1. La-Ni-In compound LaNi3In6 (space group No. 59): r2SCAN meta-GGA density 8.28 g/cm³, energy above competing phases 13 meV/atom, cohesive energy 3.60 eV/atom, states at Fermi level 0.42 per eV per atom
2. Gd4CN2Se (space group No. 166): r2SCAN meta-GGA density 8.57 g/cm³, cohesive energy 5.95 eV/atom, states at Fermi level 0.089 per eV per atom
3. K2Ag2SnS4 (potassium silver tin sulfide) (space group No. 70): r²SCAN+rVV10 density 3.91 g/cm³, energy above competing phases -3 meV/atom, cohesive energy 3.45 eV/atom [measured: K2Ag2SnS4 (orthorhombic): density 3.954 g/cm³ (calculated from X-ray cell)]
4. MnSbO4 (space group No. 109): r²SCAN+U density 6.08 g/cm³, states at Fermi level 0.024 per eV per atom